Calculated properties

At the DFT (r2SCAN) level, the Mössbauer hyperfine parameters of 197Au in hexagonal V$_{4}$AuInC$_{2}$ (vanadium gold indium carbide) in P$\bar{6}$m2 shows a ΔE$_{Q}$(Au) of -2.47 mm/s, a principal EFG component V$_{zz}$ at the Au site of -23.2 ×10²¹ V/m² and an EFG asymmetry (Au) of 0.00.
At the DFT (r2SCAN) level, the 197Au Mössbauer spectrum of Ti3MoAu in Cmcm shows a ΔE$_{Q}$(Au) of -0.16 mm/s, a principal EFG component V$_{zz}$ at the Au site of -1.46 ×10²¹ V/m² and an EFG asymmetry (Au) of 0.40.
At the DFT (r2SCAN) level, the Mössbauer hyperfine parameters of 197Au in monoclinic RhAuAl$_{2}$ intermetallic in Cm shows a ΔE$_{Q}$(Au) of 2.15 mm/s, a principal EFG component V$_{zz}$ at the Au site of 19.5 ×10²¹ V/m² and an EFG asymmetry (Au) of 0.52.
According to DFT (r2SCAN), the Mössbauer hyperfine parameters of 193Ir in hexagonal Hf$_{6}$IrGa$_{2}$ intermetallic in P$\bar{6}$2m has a ΔE$_{Q}$(Ir) of 7.78 mm/s, a principal EFG component V$_{zz}$ at the Ir site of 50.4 ×10²¹ V/m² and an EFG asymmetry (Ir) of 0.00.
According to DFT (r2SCAN), the 197Au Mössbauer spectrum of PdAuGa2 in C2/m has a ΔE$_{Q}$(Au) of -3.66 mm/s, a principal EFG component V$_{zz}$ at the Au site of -31.9 ×10²¹ V/m² and an EFG asymmetry (Au) of 0.72.
According to DFT (r2SCAN), the 193Ir Mössbauer spectrum of Mn2IrS4 in P4122 has a ΔE$_{Q}$(Ir) of -0.97 mm/s, a principal EFG component V$_{zz}$ at the Ir site of -6.11 ×10²¹ V/m² and an EFG asymmetry (Ir) of 0.39.
According to DFT (r2SCAN), the Mössbauer hyperfine parameters of 197Au in monoclinic Pd$_{5}$AuH$_{4}$ (palladium gold hydride) in C2/m has a ΔE$_{Q}$(Au) of -0.07 mm/s.
According to DFT (r2SCAN), the 197Au Mössbauer spectrum of Ni2Cu2AuZn2 in C2/m has a ΔE$_{Q}$(Au) of -1.02 mm/s, a principal EFG component V$_{zz}$ at the Au site of -9.59 ×10²¹ V/m² and an EFG asymmetry (Au) of 0.02.
According to DFT (r2SCAN), the 197Au Mössbauer spectrum of Sc2MgAu in P4/mmm has a ΔE$_{Q}$(Au) of 2.16 mm/s, a principal EFG component V$_{zz}$ at the Au site of 20.3 ×10²¹ V/m² and an EFG asymmetry (Au) of 0.00.
According to DFT (r2SCAN), the 197Au Mössbauer spectrum of Cu2AgAu in P4/mmm has a ΔE$_{Q}$(Au) of 0.16 mm/s, a principal EFG component V$_{zz}$ at the Au site of 1.54 ×10²¹ V/m² and an EFG asymmetry (Au) of 0.00.
According to DFT (r2SCAN), the Mössbauer hyperfine parameters of 193Ir in cubic Cu$_{6}$IrO$_{8}$Cl in Fm$\bar{3}$m has a ΔE$_{Q}$(Ir) of 0.20 mm/s, a principal EFG component V$_{zz}$ at the Ir site of 1.32 ×10²¹ V/m² and an EFG asymmetry (Ir) of 0.00.
At the DFT (r2SCAN) level, the Mössbauer hyperfine parameters of 193Ir in orthorhombic Gd$_{2}$Ir$_{2}$Be intermetallic in Immm shows a ΔE$_{Q}$(Ir) of -6.50 mm/s, a principal EFG component V$_{zz}$ at the Ir site of -40.4 ×10²¹ V/m² and an EFG asymmetry (Ir) of 0.51.
According to DFT (r2SCAN), the Mössbauer hyperfine parameters of 193Ir in hexagonal IrAl$_{3}$ intermetallic in P6$_{3}$/mmc has a ΔE$_{Q}$(Ir) of 1.68 mm/s, a principal EFG component V$_{zz}$ at the Ir site of 10.9 ×10²¹ V/m² and an EFG asymmetry (Ir) of 0.00.
According to DFT (r2SCAN), the Mössbauer hyperfine parameters of 197Au in tetragonal HfPt$_{2}$Au intermetallic in P4/mmm has a ΔE$_{Q}$(Au) of 2.06 mm/s, a principal EFG component V$_{zz}$ at the Au site of 19.5 ×10²¹ V/m² and an EFG asymmetry (Au) of 0.00.
At the DFT (r2SCAN) level, the Mössbauer hyperfine parameters of 193Ir in orthorhombic VRuRhIr intermetallic in Pmmm shows a ΔE$_{Q}$(Ir) of -0.51 mm/s, a principal EFG component V$_{zz}$ at the Ir site of -3.32 ×10²¹ V/m² and an EFG asymmetry (Ir) of 0.13.
According to DFT (r2SCAN), the Mössbauer hyperfine parameters of 197Au in monoclinic AuSnP$_{2}$ (gold tin phosphide) in C2/m has a ΔE$_{Q}$(Au) of -3.28 mm/s, a principal EFG component V$_{zz}$ at the Au site of -30.0 ×10²¹ V/m² and an EFG asymmetry (Au) of 0.43.
According to DFT (r2SCAN), the Mössbauer hyperfine parameters of 193Ir in orthorhombic Ca$_{2}$Ir$_{2}$B (calcium iridium boride) in Immm has a ΔE$_{Q}$(Ir) of 5.42 mm/s, a principal EFG component V$_{zz}$ at the Ir site of 30.7 ×10²¹ V/m² and an EFG asymmetry (Ir) of 0.96.
According to DFT (r2SCAN), the 197Au Mössbauer spectrum of AuGe13Si17P in P1 has a ΔE$_{Q}$(Au) of 5.76 mm/s, a principal EFG component V$_{zz}$ at the Au site of 54.2 ×10²¹ V/m² and an EFG asymmetry (Au) of 0.10.
According to DFT (r2SCAN), the 197Au Mössbauer spectrum of Mg4Ag3Au in R-3m has a ΔE$_{Q}$(Au) of 0.08 mm/s, a principal EFG component V$_{zz}$ at the Au site of 0.72 ×10²¹ V/m² and an EFG asymmetry (Au) of 0.00.
At the DFT (r2SCAN) level, the Mössbauer hyperfine parameters of 193Ir in monoclinic Ba$_{6}$IrIn$_{2}$ intermetallic in P2$_{1}$/c shows a ΔE$_{Q}$(Ir) of -0.50 mm/s, a principal EFG component V$_{zz}$ at the Ir site of -2.96 ×10²¹ V/m² and an EFG asymmetry (Ir) of 0.75.
According to DFT (r2SCAN), the Mössbauer hyperfine parameters of 193Ir in orthorhombic Nb$_{14}$IrGa intermetallic in Cmmm has a ΔE$_{Q}$(Ir) of 2.12 mm/s, a principal EFG component V$_{zz}$ at the Ir site of 13.6 ×10²¹ V/m² and an EFG asymmetry (Ir) of 0.26.
According to DFT (r2SCAN), the Mössbauer hyperfine parameters of 197Au in hexagonal TiAuZn$_{4}$ intermetallic in P6/mmm has a ΔE$_{Q}$(Au) of -2.23 mm/s, a principal EFG component V$_{zz}$ at the Au site of -21.0 ×10²¹ V/m² and an EFG asymmetry (Au) of 0.01.
At the DFT (r2SCAN) level, the 193Ir Mössbauer spectrum of Co8Ir in I4/mmm shows a ΔE$_{Q}$(Ir) of 0.33 mm/s, a principal EFG component V$_{zz}$ at the Ir site of 2.17 ×10²¹ V/m² and an EFG asymmetry (Ir) of 0.00.
At the r2SCAN+rVV10 level, the Mössbauer hyperfine parameters of 193Ir in orthorhombic Sr$_{2}$LaIr intermetallic in Amm2 shows a ΔE$_{Q}$(Ir) of -2.03 mm/s, a principal EFG component V$_{zz}$ at the Ir site of -12.9 ×10²¹ V/m² and an EFG asymmetry (Ir) of 0.33.
At the DFT (r2SCAN) level, the 197Au Mössbauer spectrum of Ba2Pd4AuGa3 in P-4m2 shows a ΔE$_{Q}$(Au) of 0.84 mm/s, a principal EFG component V$_{zz}$ at the Au site of 7.95 ×10²¹ V/m² and an EFG asymmetry (Au) of 0.00.
At the DFT (r2SCAN) level, the Mössbauer hyperfine parameters of 193Ir in tetragonal Rh$_{2}$IrInB (rhodium iridium indium boride) in P4/mmm shows a ΔE$_{Q}$(Ir) of -3.58 mm/s, a principal EFG component V$_{zz}$ at the Ir site of -23.2 ×10²¹ V/m² and an EFG asymmetry (Ir) of 0.00.
At the DFT (r2SCAN) level, the Mössbauer hyperfine parameters of 197Au in tetragonal HfIrAuZn intermetallic in I$\bar{4}$m2 shows a ΔE$_{Q}$(Au) of 0.57 mm/s, a principal EFG component V$_{zz}$ at the Au site of 5.37 ×10²¹ V/m² and an EFG asymmetry (Au) of 0.00.
At the DFT (r2SCAN) level, the Mössbauer hyperfine parameters of 193Ir in hexagonal AgIrS$_{2}$ (silver iridium sulfide) in P6$_{3}$/mmc shows a ΔE$_{Q}$(Ir) of 2.11 mm/s, a principal EFG component V$_{zz}$ at the Ir site of 13.7 ×10²¹ V/m² and an EFG asymmetry (Ir) of 0.00.
According to DFT (r2SCAN), the Mössbauer hyperfine parameters of 197Au in trigonal BaLaAu$_{2}$Zn$_{2}$ intermetallic in P$\bar{3}$m1 has a ΔE$_{Q}$(Au) of 3.07 mm/s, a principal EFG component V$_{zz}$ at the Au site of 28.9 ×10²¹ V/m² and an EFG asymmetry (Au) of 0.00.
According to DFT (r2SCAN), the 197Au Mössbauer spectrum of Sr3Rh2Au2Ge4 in Immm has a ΔE$_{Q}$(Au) of 4.24 mm/s, a principal EFG component V$_{zz}$ at the Au site of 39.9 ×10²¹ V/m² and an EFG asymmetry (Au) of 0.10.
According to DFT (r2SCAN), the Mössbauer hyperfine parameters of 193Ir in monoclinic Cu$_{2}$InIrO$_{6}$ (copper indium iridium oxide) in C2/c has a ΔE$_{Q}$(Ir) of 2.13 mm/s, a principal EFG component V$_{zz}$ at the Ir site of 12.7 ×10²¹ V/m² and an EFG asymmetry (Ir) of 0.75.
At the DFT (r2SCAN) level, the 193Ir Mössbauer spectrum of ZrIrPtIn in I-4m2 shows a ΔE$_{Q}$(Ir) of -2.22 mm/s, a principal EFG component V$_{zz}$ at the Ir site of -14.4 ×10²¹ V/m² and an EFG asymmetry (Ir) of 0.00.